Simulation summary

| Formula | System | Theory | Remark | Transition-state energy relative to the adsorbed state [eV] | Saddle-point energy relative to the isolated reactants [eV] | Adsorbed-product state energy with respect to the isolated reactants [eV] | ΔE, separated reactants → separated products [eV] | by-product desorption energy [eV] |
|---|---|---|---|---|---|---|---|---|
| amorphous HfO2 with 6.7 OH per nm² | reaction C8H17S* + H2O → OctSH + OH* at a full inhibitor layer of 1-octanethiol (bound by OctSH + OH* → C8H17S* + H2O; 4.2 per nm²), 1.19 nm² cell | optB88-vdW//r²SCAN+rVV10 | r2SCAN+rVV10 missed its lab check on layers' densities and losses; one patch of a glass that a learned potential made | 0.84 | -0.22 | -1.39 | 0.69 | 2.08 |